| Formula | Case | Method | Remark | Result |
|---|---|---|---|---|
| the aqueous cleavage of the Si-Si bond of Si(OH)-Si across the dimer of a nine-atom cage cut from Si(100) and capped with H (a cluster model of silicon) by OH⁻ | 3 further explicit waters, etchant at 1 mol/L, direct path with no adduct | r²SCAN-D4/SMD//B3LYP-D4 | this method missed its lab check | Gibbs free energy of the reactant complex relative to the separated reactants at 25 °C -24.9 kJ/mol; relative Gibbs free energy of TS1 (Si-O bond making, Si-Si bond breaking, 25 °C, separated reactants = 0) 41.7 kJ/mol; ΔG of the intermediate vs. separated reactants (bond broken, new group bound to the center, 25 °C) -35.2 kJ/mol; TS2 free energy referenced to the free reactants (H-transfer step, T = 25 °C) -31.4 kJ/mol; ΔG of the product complex vs. separated reactants (25 °C) -96.0 kJ/mol |
| adsorbed Zr atom (Zr_ad) on free-standing monolayer 1T-ZrSe2 | - | r²SCAN+rVV10 | depends on the cell's size; not checked against measurements | binding energy of the free neutral atom to the sheet (positive if bound) 5.27 eV |